DFT results

Q: What does DFT (PBEsol) give for rhombohedral CdZn₄S₃Te₂ in R3m (at 4 gigapascals) (remark: without LO-TO splitting)?
A: The top optical phonon is 355 cm-1.

Task: estimate the DFT (PBEsol) result for tetragonal TiZrSn₂P₂ in P4mm (remark: without LO-TO splitting).
Answer: top optical phonon 300 cm-1

Task: estimate the DFT (PBEsol) result for orthorhombic YGe₃ in Cmcm (-1% [010] uniaxial strain) (remark: without LO-TO splitting).
Answer: top optical phonon 257 cm-1

Q: What does DFT (PBEsol) give for Ge5Si3 in R3m (+2.4% uniaxial strain along [11-20]) (remark: without LO-TO splitting)?
A: The top optical phonon is 399 cm-1.

Task: estimate the r²SCAN+rVV10 result for Sn2Pb2S2TeSe in Pm (remark: without LO-TO splitting).
Answer: top optical phonon 267 cm-1

Task: estimate the HISS result for Ta2CrRu in P4/mmm (remark: without LO-TO splitting).
Answer: top optical phonon 333 cm-1

Task: estimate the PET-OMat-S (machine-learned potential) result for orthorhombic CaLaZn₄ in Imm2 (remark: without LO-TO splitting).
Answer: top optical phonon 175 cm-1

Q: What does PET-MAD-S 1.6 (machine-learned potential) give for monoclinic gallium niobate (GaNbO₄) in C2/m (biaxially strained by +4.5% in the (010) plane, cell otherwise fixed) (remark: without LO-TO splitting)?
A: The top optical phonon is 825 cm-1.

Q: What does DFT (PBEsol) give for tetragonal HfZr₂TiO₈ in I4̄2m (remark: without LO-TO splitting)?
A: The top optical phonon is 733 cm-1.

Task: estimate the PET-OMAD-S (machine-learned potential) result for tetragonal Mo₂Si in I4/mcm (remark: without LO-TO splitting).
Answer: top optical phonon 477 cm-1

Task: estimate the DFT (r2SCAN) result for rhombohedral PbOsF₆ in R3̄ (remark: doubtful: the run may have ended in a false, metastable or unconverged electronic or spin state; without LO-TO splitting).
Answer: top optical phonon 617 cm-1

Task: estimate the DFT (PBEsol) result for rhombohedral PbSnSSe in R3̄m (ε_biax = -2% in the (0001) plane) (remark: without LO-TO splitting).
Answer: top optical phonon 229 cm-1